Calculated properties

| Compound | Space group | System | Theory | Largest displacement of a host atom [Å] |
|---|---|---|---|---|
| ScInAlN$_{3}$ | P3m1 | neutral nitrogen interstitial, supercell size: 24 atoms | PBE | 0.568 |
| ordered Hf$_{0.25}$Zr$_{0.75}$O$_{2}$ | I$\bar{4}$2m | neutral vacant oxygen site (next to 2 Zr), supercell size: 24 atoms | PBE | 0.124 |
| ordered In$_{0.5}$Ga$_{0.5}$N | R3m | neutral gallium interstitial, supercell size: 28 atoms | PBE | 1.139 |
| orthorhombic magnesium silicon nitride | - | neutral vacant nitrogen site (site 1 of 2), supercell size: 32 atoms | PBE | 0.155 |
| H$_{2}$CdO$_{2}$ | P$\bar{3}$m1 | neutral lithium interstitial, supercell size: 30 atoms | r²SCAN+D3(BJ) | 0.760 |
| ordered Ge$_{0.5}$Si$_{0.5}$O$_{2}$ | P2$_{1}$ | neutral fluorine interstitial, supercell size: 24 atoms | PBEsol | 0.595 |
| Cs4IrPtF12 | P-3m1 | neutral H interstitial, 36-atom cell | PBE | 0.668 |
| Au$_{2}$Ag | Immm | neutral silver interstitial, supercell size: 27 atoms | PBEsol | 0.464 |
| EuSn$_{3}$ | P4/mmm | neutral europium interstitial, supercell size: 32 atoms | PBEsol | 0.558 |
| Ga3P2Bi | I-4m2 | neutral Ga interstitial, 30-atom cell | PBE | 0.233 |
| Ge5SiN8 | I-4 | neutral O interstitial, 28-atom cell | r2SCAN | 0.594 |
| Pt$_{10}$PbSnSi$_{2}$ | Pmmm | neutral vacant platinum site (site 4 of 4), supercell size: 28 atoms | PBEsol | 0.164 |
| FeB-type hafnium monosilicide | - | neutral boron interstitial, supercell size: 32 atoms | PBE | 0.283 |
| W$_{2}$Mo$_{2}$Te$_{5}$SSe$_{2}$ | Cm | neutral fluorine interstitial, supercell size: 24 atoms | r²SCAN+rVV10 | 0.112 |
| ordered PbSe$_{0.5}$Te$_{0.5}$ | R$\bar{3}$m | neutral oxygen interstitial, supercell size: 28 atoms | PBEsol | 0.665 |
| Cd4S3Se | P3m1 | neutral H interstitial, 32-atom cell | PBEsol | 0.803 |
| CsCl-type ruthenium monosilicide | - | neutral carbon interstitial, supercell size: 32 atoms | PBEsol | 0.332 |
| ordered Hf$_{0.5}$Ti$_{0.5}$O$_{2}$ | P2$_{1}$/m | neutral vacant oxygen site (2-fold site), supercell size: 24 atoms | PBE | 0.284 |
| wurtzite zinc(II) oxide | - | neutral oxygen interstitial, supercell size: 36 atoms | PBEsol | 0.728 |
| NiAs-type NiTe | P63/mmc | neutral B interstitial, under +0.5% of biaxial strain in the (0001) plane, 32-atom cell | PBEsol | 1.020 |
| Ta2NbN3 | Pmc21 | neutral B interstitial, 24-atom cell | PBE | 0.282 |
| ZrTiSe4 | P2/m | neutral Ti interstitial, 24-atom cell | PBE+D3(BJ) | 0.128 |
| Al$_{5}$BN$_{6}$ | R3 | neutral boron interstitial, supercell size: 48 atoms | PBEsol | 0.816 |
| Al$_{2}$CTe | R3m | neutral hydrogen interstitial, supercell size: 28 atoms | PBEsol | 0.833 |
| AlB2-type tantalum diboride | P6/mmm | neutral boron interstitial, supercell size: 24 atoms | r2SCAN | 0.717 |
| HfZrO4 | P21/m | neutral Li interstitial, 24-atom cell | PBE | 0.317 |
| Si$_{4}$C$_{3}$Ge | Amm2 | neutral germanium interstitial, supercell size: 48 atoms | r2SCAN | 1.278 |
| CdHg$_{3}$I$_{3}$Br$_{5}$ | Pmm2 | neutral mercury interstitial, supercell size: 24 atoms | PBE+D3(BJ) | 1.100 |
| MgCrO$_{4}$ (magnesium chromate) | Cmcm | neutral oxygen interstitial, supercell size: 36 atoms | PBEsol | 0.360 |
| NbWMoSi$_{6}$ | Imm2 | neutral nitrogen interstitial, supercell size: 27 atoms | PBE | 0.236 |
| BaCaGa$_{4}$O$_{8}$ | Imm2 | neutral hydrogen interstitial, supercell size: 28 atoms | PBEsol | 0.460 |
| rutile-type cobalt fluoride | - | neutral lithium interstitial, biaxially strained by -1.6% in the (001) plane, cell of 24 atoms | PBEsol | 0.151 |